Ca-Zn-Sn compound CaZnSn in P63mc, (10-10)-oriented surface, 8.0 Å thick
functional: GGA-PBEsol
surface energy: 1.2 J/m2

Cd3Hg2S2Se3 in R3m
functional: Stillinger-Weber (force field)
shear modulus (Hill average): 28.91 GPa
Young's modulus (Hill average): 74.10 GPa
elastic constant C11: 97.44 GPa
elastic constant C12: 36.46 GPa
elastic constant C13: 34.64 GPa
elastic constant C33: 102.8 GPa

La-Y-Co compound LaYCo2 in Amm2
functional: GGA-PBEsol
energy of formation: -0.1 eV/atom

InGa3S4 (indium gallium sulfide) in R3m, zinc replacing gallium (site 1 of 3), 1 in every 12 substituted
functional: rVV10
calculated widest gap near the Fermi level: 0.473 eV
calculated gap between filled and empty levels: 0.000 eV

CsCdBrCl2 in P4/mmm
functional: LDA
remark: doubtful: it includes the strain energy of another functional's geometry
energy of mixing from CsCdCl3 and CsCdBr3 in the Pm-3m structure: 5.981 meV/atom

Ga3NPAs in Imm2
functional: HSE
calculated band gap: 0.6 eV

Zr-Co-In compound Zr3Co2In3 in P31m, neutral antisite zirconium on the cobalt sublattice, 24 atoms per supercell
functional: r²SCAN
mean outward shift of the defect site's first shell of neighbours: 0.122 Å
largest shift of a host atom: 0.174 Å

stannite-type Cu2CdGeTe4, nickel replacing copper, 1 in every 8 substituted
functional: TM
remark: doubtful
net spin moment of the cell: 0.407 μB
largest spin moment on one atom: 0.276 μB

YAu2Al2 in I4/mmm, (100) surface, 6.1 Å film
functional: MACE-MPA-0 (machine-learned potential)
surface energy: 1.1 J/m2

SrZrTeO6 in P312, neutral interstitial lithium, 27 atoms per supercell
functional: r²SCAN
largest shift of a host atom: 0.105 Å

Ga12Sn3Sb6TeS2 in Fmm2
functional: MACE-MPA-0+D3(BJ) (machine-learned potential)
volume: 27 Å³/atom

LaCu2InO4 (lanthanum copper indium oxide) in P-3m1, neutral antisite copper on the lanthanum sublattice, 32 atoms per supercell
functional: HSEsol
calculated widest gap near the Fermi level: 1.194 eV
calculated gap between filled and empty levels: 1.194 eV
net spin moment of the cell: 2 μB
largest spin moment on one atom: 0.873 μB

Sc2InGa2N5 in R-3m, neutral Sc vacancy, 40-atom cell
functional: HSE
remark: doubtful: the moment doesn't fit the electron count, so bands are partly filled on this k-mesh
calculated widest gap near the Fermi level: 1.655 eV
calculated gap between filled and empty levels: 0.000 eV
net spin moment of the cell: 1.998 μB
largest spin moment on one atom: 0.238 μB

rutile ruthenium dioxide, neutral ruthenium vacancy, 24 atoms per supercell
functional: r²SCAN
density of states within about 0.4 eV of the Fermi level: 0.510 states/eV per atom

Pt-Cu-Zn-Sn compound PtCuZn3Sn2 in P63/mmc, magnesium replacing tin, 1 in every 12 substituted
functional: PET-OMat-S (machine-learned potential)
substitution energy: -0.4 eV

neptunium dodecaboride (NpB12) in Fm-3m, (0 0 1)-oriented surface, 11.1 Å thick
functional: GGA-PBEsol
remark: doubtful
net moment: 0.3 μB/atom